DFT results

At the r²SCAN+U level, Cu2ZnO4 [I41/a] shows a magnetization M of 0.0 μ_B/atom.
At the r2SCAN meta-GGA level, CoFeMn2 [P4/nmm, #129] shows a heat of formation of -0.1 eV atom⁻¹.
At the r2SCAN meta-GGA level, Gd3O4 [Pnma, #62] shows a cell volume per atom of 15 Å³ per atom.
According to r2SCAN meta-GGA, IrAl2O5 [Cmcm, #63] has a cell volume per atom of 11 Å³ per atom.
At the r2SCAN meta-GGA level, Sc2IrO5 [Cc] (remark: the magnetic order is undecided) shows a max. atomic moment of 0.21 μB, a J_s of 0.05 T, a Fermi-level spin polarization magnitude of 32 % and an energy by which FM order is favored over the best competing order of -1 meV per magnetic atom.
According to r²SCAN+rVV10, In2SiTe5 [P-1] (no spin) has a D_calc of 5.27 g cm⁻³ and a cohesive energy per atom of 3.07 eV atom⁻¹.
At the r²SCAN+rVV10 level, MoThHgSe6 [P1, #1] shows a calculated minimum direct energy gap of 1.01 eV.
According to a photovoltaic cell's simulation (drift-diffusion, with HSE06's gap and AMSET on r²SCAN's bands), Ga5As3P2 [Cmc2_1, #36] has a PV cell efficiency (lamp illumination) of 22.2 %, a PV cell fill factor in lamplight of 75 %, an I_sc per watt of incident lamp light of 452 mA/W and an open-circuit voltage under lamp illumination of 0.66 V.